O–Ir pair (neutral atoms, isolated), lowest-energy state found, with respect to the isolated atoms / scalar-relativistic r²SCAN (remark: not checked against measurements) / interatomic potential at 0.5 Å: 914.3 eV / interatomic potential at 0.6 Å: 494.9 eV / interatomic potential at 0.7 Å: 270.7 eV
the aqueous oxidation of the Ge-Ge bond of Ge(GeH3)2F-GeH3 (a cluster model of germanium) by peracetic acid, 3 further explicit waters, etchant at 1 mol/L, one-step oxidation / B3LYP-D4/C-PCM (remark: this method missed its lab check; ωB97M-V's barriers for Ge and SiGe are far above those from measured etch rates) / Gibbs free energy rise ΔG (25 °C, between the two barrier-defining points of ωB97M-V): 105.0 kJ/mol
reaction Rh(CH2CHCHCH2)Cp(g) + 18 H2O(g) → Rh(s) + 9 CO2(g) + 47/2 H2(g) / optB88-vdW//rev-vdW-DF2 (remark: this method missed its lab check, putting depositions too far uphill) / E_elec(products) − E_elec(reactants): 5.95 eV / thermodynamic driving force as ΔG of reaction at 200 °C, each gas at 1 bar: -4.85 eV / thermodynamic driving force as ΔG of reaction at 300 °C, each gas at 1 bar: -6.26 eV / thermodynamic driving force as ΔG of reaction at 400 °C, each gas at 1 bar: -7.72 eV
gas-phase dissociation BH2(iPr) → BH2 + iPr / B2GP-PLYP-D3(BJ)//ωB97X-D3(BJ) (remark: not checked against measurements) / bond dissociation energy (BDE) at 0 K: 4.06 eV
gaseous Ru(CO)(PF3)⁻, anion of: carbonyl(trifluorophosphine)ruthenium / ωB97M-V//ωB97X-D3(BJ) / ground-state spin multiplicity (2S + 1): 2
zirconium boride ZrB2 [No. 191], Cu diffusing interstitially / PBEsol on r²SCAN geometries (remark: not checked against measurements; may not be converged with the cell's size) / formation energy of the highest transition state for Cu migration, referenced to bulk Cu: 9.01 eV
AlCl3 adsorbed on 4H-SiC(0001), with one OH on each top Si atom, coverage 1.02 per nm², intact / ωB97M-V//r²SCAN+rVV10 (remark: not checked against measurements; an idealized termination; counts from the monomer, though the vapour can be largely dimers) / adsorption energy (negative if bound): -1.74 eV
AsH⁺ + OH + 2e⁻ channel in electron ionization of gas-phase AsH(OH) / ωB97M-V//ωB97X-D3(BJ) (remark: not checked against measurements) / minimum energy thermochemically required for the reaction at 0 K: 12.70 eV
GeH(GeH3)(OH)-GeH3 + H2O2 reaction in water (Ge–Ge bond oxidation, Ge cluster model), explicit solvation by 3 extra waters, 1 molar etchant, oxidation in more than one elementary step / LC-ωPBE-D3(BJ)/SMD//B3LYP-D4 (remark: this method missed its lab check; ωB97M-V's barriers for Ge and SiGe are far above those from measured etch rates) / Gibbs free energy barrier at 25 °C (largest rise from the reactants or any preceding minimum): 173.1 kJ/mol / log10 of the pseudo-first-order Eyring rate constant per bond in s⁻¹ at 25 °C and 1 mol/L etchant: -17.5
vapor-phase conversion of RhF6 and SiH3 into RhF5 and SiH3F by an abstraction mechanism / CCSD(T)//ωB97X-D3(BJ) (remark: the same calculation in ωB97M-V missed its lab check on transition metals' reaction enthalpies) / enthalpy of reaction at 298 K: -460.7 kJ/mol
Ru(cyclo[C(CH2CH2)CHCHCHCH]) adsorbed on Ru(10-11) / rev-vdW-DF2 / q_Bader(ads): -0.18 e / ΔΦ (after minus before adsorption) at one adsorbate per 0.93 nm²: -1.01 eV / highest-frequency harmonic mode of the adsorbate: 3158 cm⁻¹
isolated Pb atom on defective free-standing ML 1H-MoS2 (one V_S, upper S sublayer), at its adsorption site for approach from above / r²SCAN+rVV10 / Bader charge of Pb: 0.59 e / Hirshfeld spin population of Pb, N↑ − N↓: 0.21 μB / total spin moment M_tot: 2 μB / shortest Pb–Mo distance d_min: 3.07 Å